Simulation summary

Mg12IrIn6 (space group R-3)
functional: r2SCAN
atomic volume: 21.8 A^3/atom

Sr3In2Ga2 (space group C2/m)
functional: r2SCAN
elastic constant C44: 34.6 GPa
elastic constant C55: 31.0 GPa
elastic constant C66: 13.8 GPa
elastic constant C15: 2.4 GPa
elastic constant C25: -2.1 GPa
elastic constant C35: 10.1 GPa

Mg2VO3 (space group Immm)
functional: r2SCAN+U
energy separation to the next valence band of the same spin: 0.01 eV

Ca4Al2N (space group I41/amd)
functional: r2SCAN
remark: metallic, and in good metals electrons carry most of the heat
Pugh's ratio B/G: 1.30
longitudinal wave velocity: 6.65 km/s
transverse elastic wave velocity v_t: 4.10 km/s
average sound speed v_avg: 4.52 km/s
θ_D: 468 K
κ_L,min: 1.0 W/m-K

ZrNiGa5 (space group P4/mmm)
functional: r2SCAN
density of states at the Fermi energy: 0.34 per eV per atom

C12H18O7 (space group P-1)
functional: r2SCAN+rVV10
heat of formation: -0.46 eV/atom

Sc4MgRu3 (space group P4/mmm)
functional: r2SCAN
Sc 3d projected DOS at the Fermi level (states/eV per Sc atom): 0.60
Ru 4d projected DOS at the Fermi level (states/eV per Ru atom): 0.37

LaPdCuGa2 (space group I-4m2)
functional: r2SCAN
unscreened intraband plasma energy: 4.81 eV
minimum unscreened ħω_p over polarizations: 4.61 eV
lowest plasmon energy: 13.24 eV
−ε_1/ε_2 at 633 nm: 0.51
solar absorptance of an opaque sample: 36 %
visible light transmission (VLT) through a 10 nm film: 41 %

VN3S2Br2 (space group P-1)
functional: r2SCAN+rVV10
Bader partial charge averaged over V sites: 1.89 e
Bader partial charge averaged over N sites: -1.39 e
Bader partial charge averaged over S sites: 1.65 e
Bader partial charge averaged over Br sites: -0.51 e

La8Ga2Bi (space group C2/m)
functional: r2SCAN
calculated electronic band gap: 0.00 eV

La3YO6 (space group R-3)
functional: r2SCAN
basal-plane hole effective mass: 6.2 m_0
effective mass of holes in the c direction: 16 m_0

YAlSe3 (space group Pm)
functional: r2SCAN+rVV10
shear modulus G: 18.7 GPa
modulus of elasticity: 47.0 GPa
Poisson's ratio σ: 0.26
density: 4.22 g/cc
hydrostatic bulk modulus: 30.9 GPa
universal anisotropy index A^U: 1.3

La2NCl3 (space group Ibam)
functional: r2SCAN
Pugh's ratio B/G: 3.33
longitudinal wave velocity: 3.82 km/s
transverse elastic wave velocity v_t: 1.77 km/s
average sound speed v_avg: 1.99 km/s
θ_D: 204 K
κ_L,min: 0.48 W/m-K

Rb2La2CeS6 (space group C2/m)
functional: r2SCAN
r2SCAN gap without SOC: 1.45 eV

KFeSe2 (space group C2/c)
functional: r2SCAN+rVV10
energy separation to the next valence band of the same spin: 0.29 eV

LaIrSiP (space group P4/nmm)
functional: r2SCAN
optical dielectric constant (real part, 633 nm): 12
absorptive part ε_2 of the complex permittivity for 633 nm light: 8.8

Rb2HgMnBr6 (space group C2/m)
functional: r2SCAN+U+rVV10
atomic volume: 31.2 A^3/atom

Zr6CuIn2 (space group P-62m)
functional: r2SCAN
R(450 nm): 47 %
R(550 nm): 50 %
R(633 nm): 56 %
R(650 nm): 58 %

BaMnF6 (space group Fm-3m)
functional: HSE06
calculated electronic band gap: 5.81 eV

A15 Nb3Ga (space group Pm-3n)
functional: r2SCAN
CIELAB lightness L*: 81
a* (CIELAB colour): 1
CIELAB b*: 5
chroma (C*_ab): 5

FrPbBi (space group Imm2)
functional: r2SCAN+rVV10 shifted to the HSE06 gap
refractive index n_a at 589 nm: 5.62
b-axis refractive index at 589 nm: 3.90
RI at 589 nm (along c): 4.78

SrMgAg2Al2 (space group P-3m1)
functional: r2SCAN
shortest Ag–Al distance: 2.62 Å
shortest Mg–Ag distance: 2.95 Å
shortest Sr–Al distance: 3.52 Å

NbCo4Ga (space group F-43m)
functional: r2SCAN
imaginary part of the interband dielectric function at 3 eV: 23
imaginary part of the interband dielectric function at 5 eV: 10

La2Ni2Al (space group Immm)
functional: r2SCAN
imaginary part of the interband dielectric function at 3 eV: 14
imaginary part of the interband dielectric function at 5 eV: 5.1